With PBEsol, we obtain for silver diffusing along a symmetric Σ3 (112)[1-10] tilt grain boundary in BCC molybdenum (remark: the same calculation in r2SCAN missed its lab check) a relative stability of substitutional Ag (energy above the lowest-energy Ag state there) of 0.00 eV and an excess energy of the Ag_Mo–V_Mo defect complex over the most favorable Ag state there of 2.30 eV.